Computed values

According to PBEsol on HSE06 geometries, P on Ge's site next to Y on Ge's site in alpha-quartz GeO2 (P3121) (charge +1, spin 1/2, about C1 symmetry, nucleus: Ge with 4 O at 1.73 to 1.81 Å, 1.81 Å from the atom with the most spin) (remark: a lower, rearranged state exists) has a ⁷³Ge quadrupolar coupling constant of -14.1 MHz and a Voronoi atomic spin population ρ of -0.008 electrons.
According to PBEsol on HSE06 geometries, Ge on Al's site next to Mg on Al's site in wurtzite AlN (P63mc) (charge -1, spin 1/2, about C1 symmetry, nucleus: Ge with 4 N at 1.90 to 2.00 Å, part of the defect and with the most spin) (remark: this charge is never the stable one) has a ⁷³Ge quadrupolar coupling constant of 31.9 MHz and a Voronoi atomic spin population ρ of 0.236 electrons.
At the PBEsol on HSE06 geometries level, the germanium–oxygen complex (Ge_{Al}–O_{i}) in sapphire (Al2O3) (charge 0, spin 1/2, about C1 symmetry, nucleus: Ge with 6 O at 1.83 to 2.03 Å, part of the defect, 2.77 Å from the atom with the most spin) (remark: this charge is never the stable one) shows a ⁷³Ge quadrupolar coupling constant of 29.4 MHz and a Voronoi atomic spin population ρ of -0.004 electrons.